DFT results

SrCd₄O₅ in C2/m by GGA-PBEsol (remark: doubtful: the gap is so narrow that the bands may be inverted) → electron effective mass 0.16 mₑ
Co2AuCuSn4 in P-3m1 by PET-OMat-S (machine-learned potential) → bulk modulus B_0 96 GPa
RuFe₃Al₄ in P4/mmm by GGA-PBEsol (remark: without LO-TO splitting) → highest Γ-point phonon frequency 350 cm^-1
Cu7Fe in Fm-3m by PBEsol+SOC (remark: not the ground state) → net magnetic moment μ 0.3 μ_B/atom